HSE06 predicts that monoclinic Ca2SnGeSe4 [P2/m, no. 10] (-0.75% biaxial strain in the (001) plane) has a lowest optical phonon at the zone centre (negative if imaginary) of -44.14 cm⁻¹.
PBEsol gives rhombohedral Sr3CuAg2As3 [R32, no. 155] (at 2 GPa) a volume of 23 Å³ per atom.
r²SCAN gives triclinic ZnInGaTe2S2 [P1, no. 1] a volume of 27 Å³ per atom.
Experimentally, Cr3Si (A15, Pm-3n) has a band gap of 0 eV (metallic, no gap). LDA predicts that cubic trichromium silicide (Cr3Si) [Fm-3m, no. 225] has a calculated band gap of 0.0 eV.
PBEsol predicts that cubic HfZr3N [Pm-3m, no. 221] has a bulk modulus of 147 GPa.
r2SCAN+rVV10 gives monoclinic Li2TlAlSe2S2 [C2, no. 5] an electron effective mass of 0.24 electron masses.
In experiments on Co2Si (Pnma), the formation enthalpy is -28 kcal/mol (298 K). PET-OMat-S (machine-learned potential) gives hexagonal dicobalt silicide (Co2Si) [P-62m, no. 189] a formation energy of -0.4 eV per atom.
r2SCAN+SOC gives hexagonal Ti2Se [P6_3/mmc, no. 194] (on the lattice of Ti2Te) a density of states within about 0.2 eV of the Fermi level of 0.854 states/eV per atom.